Simulation summary

Task: estimate the r2SCAN+rVV10 result for Ra(H2S)(SH)2 [Pmc21].
Answer: average QTAIM atomic volume of Ra 31.4 Å³, average QTAIM atomic volume of H 6.6 Å³ and average QTAIM atomic volume of S 32.2 Å³

Task: estimate the r2SCAN+rVV10 result for ZnGaSnSb3 [Imm2].
Answer: average QTAIM atomic volume of Zn 18.7 Å³, average QTAIM atomic volume of Ga 21.2 Å³, average QTAIM atomic volume of Sn 30.3 Å³ and average QTAIM atomic volume of Sb 37.2 Å³

Q: What does DFT (r2SCAN) give for Ba2Ag3Zn4Sn [P-4m2]?
A: The average QTAIM atomic volume of Ba is 27.2 Å³, the average QTAIM atomic volume of Ag is 25.4 Å³, the average QTAIM atomic volume of Zn is 19.5 Å³ and the average QTAIM atomic volume of Sn is 28.9 Å³.

Q: What does DFT (r2SCAN) give for Y4Pd3Sn [Pmm2]?
A: The average QTAIM atomic volume of Y is 16.8 Å³, the average QTAIM atomic volume of Pd is 29.7 Å³ and the average QTAIM atomic volume of Sn is 33.6 Å³.

Q: What does DFT (r2SCAN) give for Ag2Al5 [R-3m]?
A: The average QTAIM atomic volume of Ag is 19.5 Å³ and the average QTAIM atomic volume of Al is 15.0 Å³.

Task: estimate the r2SCAN+rVV10 result for Cs2TlNbS4 [C2/m].
Answer: average QTAIM atomic volume of Cs 39.2 Å³, average QTAIM atomic volume of Tl 29.9 Å³, average QTAIM atomic volume of Nb 14.5 Å³ and average QTAIM atomic volume of S 36.0 Å³

Q: What does DFT (r2SCAN) give for LiPdH [P4/mmm]?
A: The average QTAIM atomic volume of Li is 3.4 Å³, the average QTAIM atomic volume of Pd is 22.9 Å³ and the average QTAIM atomic volume of H is 4.0 Å³.

Q: What does DFT (r2SCAN) give for BaAlSi4O3N5 [Cmc21]?
A: The average QTAIM atomic volume of Ba is 26.3 Å³, the average QTAIM atomic volume of Al is 3.6 Å³, the average QTAIM atomic volume of Si is 3.1 Å³, the average QTAIM atomic volume of O is 16.2 Å³ and the average QTAIM atomic volume of N is 17.6 Å³.

Q: What does DFT (r2SCAN) give for ZrTi2NiPd3As4 [Pm]?
A: The average QTAIM atomic volume of Zr is 13.6 Å³, the average QTAIM atomic volume of Ti is 10.5 Å³, the average QTAIM atomic volume of Ni is 13.0 Å³, the average QTAIM atomic volume of Pd is 18.1 Å³ and the average QTAIM atomic volume of As is 20.3 Å³.

Task: estimate the DFT (r2SCAN) result for zavaritskite (BiOF) [P4/nmm].
Answer: average QTAIM atomic volume of Bi 17.5 Å³, average QTAIM atomic volume of O 14.0 Å³ and average QTAIM atomic volume of F 14.1 Å³

Task: estimate the DFT (r2SCAN) result for NbW2Mo [Fm-3m].
Answer: average QTAIM atomic volume of Nb 13.8 Å³, average QTAIM atomic volume of W 17.8 Å³ and average QTAIM atomic volume of Mo 15.6 Å³

Task: estimate the DFT (r2SCAN) result for ordered Sr0.5Ca0.5Ag [P4/mmm].
Answer: average QTAIM atomic volume of Sr 20.4 Å³, average QTAIM atomic volume of Ca 16.0 Å³ and average QTAIM atomic volume of Ag 36.4 Å³

Q: What does DFT (r2SCAN) give for Y2IrPt3Ge4 [P-4m2]?
A: The average QTAIM atomic volume of Y is 15.2 Å³, the average QTAIM atomic volume of Ir is 20.9 Å³, the average QTAIM atomic volume of Pt is 22.9 Å³ and the average QTAIM atomic volume of Ge is 15.2 Å³.

Task: estimate the r2SCAN+rVV10 result for ordered Cs2Te0.8Se0.2 [I4/m].
Answer: average QTAIM atomic volume of Cs 43.2 Å³, average QTAIM atomic volume of Te 66.0 Å³ and average QTAIM atomic volume of Se 52.7 Å³

Q: What does DFT (r2SCAN) give for CrRu2Zn [P4/mmm]?
A: The average QTAIM atomic volume of Cr is 9.3 Å³, the average QTAIM atomic volume of Ru is 16.1 Å³ and the average QTAIM atomic volume of Zn is 10.8 Å³.

Task: estimate the r2SCAN+rVV10 result for EuI2 (europous iodide) [Pnma].
Answer: average QTAIM atomic volume of Eu 22.5 Å³ and average QTAIM atomic volume of I 49.1 Å³

Q: What does r2SCAN+rVV10 give for Rb3Ag2SnCl9 [P-3m1]?
A: The average QTAIM atomic volume of Rb is 29.7 Å³, the average QTAIM atomic volume of Ag is 17.7 Å³, the average QTAIM atomic volume of Sn is 13.1 Å³ and the average QTAIM atomic volume of Cl is 31.0 Å³.

Q: What does DFT (r2SCAN) give for Cs4B9S9 [P-1]?
A: The average QTAIM atomic volume of Cs is 39.8 Å³, the average QTAIM atomic volume of B is 5.6 Å³ and the average QTAIM atomic volume of S is 34.5 Å³.

Q: What does DFT (r2SCAN) give for Ag2ZnGa8 [C2/m]?
A: The average QTAIM atomic volume of Ag is 20.6 Å³, the average QTAIM atomic volume of Zn is 14.2 Å³ and the average QTAIM atomic volume of Ga is 18.9 Å³.

Q: What does DFT (r2SCAN) give for Y2(SeO3)3 (yttrium(III) selenite) [P-1]?
A: The average QTAIM atomic volume of Y is 12.4 Å³, the average QTAIM atomic volume of Se is 16.1 Å³ and the average QTAIM atomic volume of O is 15.7 Å³.

Q: What does r2SCAN+U give for K4Ac3PuO8 [R-3m]?
A: The average QTAIM atomic volume of K is 20.4 Å³, the average QTAIM atomic volume of Ac is 22.6 Å³, the average QTAIM atomic volume of Pu is 19.7 Å³ and the average QTAIM atomic volume of O is 17.8 Å³.

Q: What does DFT (r2SCAN) give for MgHf4Pd15 [P4/mmm]?
A: The average QTAIM atomic volume of Mg is 5.6 Å³, the average QTAIM atomic volume of Hf is 12.4 Å³ and the average QTAIM atomic volume of Pd is 17.2 Å³.

Q: What does DFT (r2SCAN) give for YPt9In2 [P4/mmm]?
A: The average QTAIM atomic volume of Y is 12.0 Å³, the average QTAIM atomic volume of Pt is 17.8 Å³ and the average QTAIM atomic volume of In is 12.8 Å³.

Q: What does DFT (r2SCAN) give for Ra4CmIr3O12 [C2/m]?
A: The average QTAIM atomic volume of Ra is 25.9 Å³, the mean atomic basin volume of curium from Bader analysis is 15.8 Å³, the average QTAIM atomic volume of Ir is 11.5 Å³ and the average QTAIM atomic volume of O is 12.9 Å³.

Task: estimate the r2SCAN+rVV10 result for MnHf3Te8 [R-3m].
Answer: average QTAIM atomic volume of Mn 12.9 Å³, average QTAIM atomic volume of Hf 14.7 Å³ and average QTAIM atomic volume of Te 38.9 Å³

Task: estimate the r2SCAN+rVV10 result for Rb3Br2Cl [Immm].
Answer: average QTAIM atomic volume of Rb 29.4 Å³, average QTAIM atomic volume of Br 48.1 Å³ and average QTAIM atomic volume of Cl 41.4 Å³

Task: estimate the DFT (r2SCAN) result for Ag4InF7 [P-1].
Answer: average QTAIM atomic volume of Ag 17.3 Å³, average QTAIM atomic volume of In 11.0 Å³ and average QTAIM atomic volume of F 13.3 Å³

Task: estimate the DFT (r2SCAN) result for Hf2TaIr [P4/mmm].
Answer: average QTAIM atomic volume of Hf 14.2 Å³, average QTAIM atomic volume of Ta 22.4 Å³ and average QTAIM atomic volume of Ir 23.3 Å³

Task: estimate the DFT (r2SCAN) result for Sr2La4Mg2RuO12 [I4/mmm].
Answer: average QTAIM atomic volume of Sr 15.8 Å³, average QTAIM atomic volume of La 18.4 Å³, average QTAIM atomic volume of Mg 4.1 Å³, average QTAIM atomic volume of Ru 10.2 Å³ and average QTAIM atomic volume of O 13.4 Å³

Task: estimate the DFT (r2SCAN) result for Zr3RuZn2 [P-3m1].
Answer: average QTAIM atomic volume of Zr 15.2 Å³, average QTAIM atomic volume of Ru 25.0 Å³ and average QTAIM atomic volume of Zn 18.7 Å³

Task: estimate the DFT (r2SCAN) result for NbAuGa2 [P4/mmm].
Answer: average QTAIM atomic volume of Nb 15.1 Å³, average QTAIM atomic volume of Au 20.8 Å³ and average QTAIM atomic volume of Ga 14.5 Å³

Q: What does DFT (r2SCAN) give for Y2ScZn [Imm2]?
A: The average QTAIM atomic volume of Y is 22.1 Å³, the average QTAIM atomic volume of Sc is 21.1 Å³ and the average QTAIM atomic volume of Zn is 33.2 Å³.